{"compound": "α-cristobalite SiO2(101) with 4.9 single silanols per nm²", "system": "band of the Si-O stretch of OH bonded to Hf and Si (one mode per cell) at the reacting site after the step Hf-O-H* + SiH3(NiPr2) → Hf-O-SiH3* + HNiPr2 (earlier: HfCl4 binds at O-H and loses Cl as HCl, then H2O replaces the grafted group's Cl with OH, releasing HCl (three times)), 1.6 nm² cell", "method": "rev-vdW-DF2", "remark": "not checked against measurements; the product may have lower forms", "IR intensity per cell with the field normal to the surface [km/mol]": 83}